Simulation summary

(101) surface of α-cristobalite SiO2 with a single-silanol density of 4.9 nm⁻², etch step (*O)SiF3 + HCOOH(g) → *OH + SiF3(OCHO)(g) (HCOOH breaking the last Si-O back bond; once the site has reacted with 2 HF), lateral cell size: 1.63 nm² by r2SCAN+rVV10 -> zero-point correction to the adsorption energy before reaction 0.05 eV, zero-point correction to the reaction energy (from the separated reactants to the separated products) -0.01 eV
surface-fluorinated bixbyite In2O3(111) (F coverage: 3.4 atoms/nm²), ligand transfer F* + AlCl(CH3)2 → Cl* + AlF(CH3)2, which hands Cl to a top In atom (originally bonded to 3 O and 3 F), in-plane supercell area: 1.78 nm2 by r2SCAN+rVV10 (remark: the reagent may bind far more strongly at the surface's O) -> zero-point correction to the adsorption energy before reaction 0.02 eV
β-Si3N4(0001) with 6.0 F and 6.0 NH per nm², etch step (*N)2SiF2 + H(g) → (*N)SiF2• + *NH (H• breaking the Si-N back bond, from the N side; once the site has reacted with 1 HF; the site also has a dative bond to *NH2), 1.50 nm² cell by r2SCAN+rVV10 -> zero-point correction to the adsorption energy before reaction 0.02 eV, zero-point correction to the reaction energy (from the separated reactants to the product) 0.28 eV
six-coordinated surface site of ScF3(100), ligand transfer F* + SiCl2(CH3)2 → Cl* + SiFCl(CH3)2, which hands Cl to a top Sc atom (originally bonded to 6 F), in-plane supercell area: 1.62 nm2 by r2SCAN+rVV10 -> zero-point correction to the adsorption energy before reaction 0.04 eV
fluorine-passivated wurtzite ZnO(10-10) with 11.9 fluorine atoms per nm², ligand transfer F* + BCl3 → Cl* + BFCl2, which hands Cl to a top Zn atom (originally bonded to 4 F and 1 O; already with 1 Cl in place of as many F), in-plane supercell area: 1.34 nm2 by r2SCAN+rVV10 (remark: the surface is metastable, as it has a lower form) -> zero-point correction to the adsorption energy before reaction 0.04 eV, zero-point correction to the reaction energy (from the separated reactants to the separated products) 0.02 eV
Si(100)-(2×1) with a monolayer of hydrogen (one H on every dimerized Si), reaction Si-H* + Ti(C5Me5)(OMe)3 → Si-Ti(C5Me5)(OMe)2* + MeOH (ligand exchange on a hydrogen-ended surface), computational cell spanning 1.18 nm^2 by r2SCAN+rVV10 -> zero-point correction to the adsorption energy before reaction 0.01 eV, zero-point correction to the reaction energy (from the separated reactants to the separated products) 0.05 eV
hydroxylated rutile-phase SnO2(110) bearing 4.7 terminal and 4.7 bridging OH groups per nm², reaction O-H* + InEt3 → O-InEt2* + C2H6 (first ligand exchange), 1.29 nm² simulation cell by r2SCAN+rVV10 (remark: charge probably enters the slab's conduction band, so it's sensitive to the k-mesh and method; sensitive to the slab's thickness) -> zero-point correction to the adsorption energy before reaction 0.00 eV
hydroxylated α-Al2O3(0001) (15.3 bridging OH nm⁻²), reaction O-AlMeCl* + O → O-AlCl(CH2)* + OH (hydrogen abstraction by a radical; following O-H* + AlMe2Cl → O-AlMeCl* + CH4; the grafted Al is bonded to one O and two OH of the surface), computational cell spanning 1.37 nm^2 by r2SCAN+rVV10 (remark: no other adsorption site was searched) -> zero-point correction to the adsorption energy before reaction 0.03 eV
otherwise H-covered 3C-SiC(001)-2×1, reaction Si2H6(g) → SiH3* + SiH3* (dissociative adsorption) at the two atoms of one dimer (bare Si and bare Si), 1.52 nm² cell by r2SCAN+rVV10 -> zero-point correction to the adsorption energy before reaction 0.06 eV, zero-point correction to the reaction energy (from the separated reactants to the product) 0.11 eV
bare β-phase Ga2O3 (010) surface, reaction H2O → OH* + H* (dissociative adsorption), 1.37 nm² simulation cell by r2SCAN+rVV10 -> zero-point correction to the adsorption energy before reaction 0.07 eV, zero-point correction to the reaction energy (from the separated reactants to the product) 0.10 eV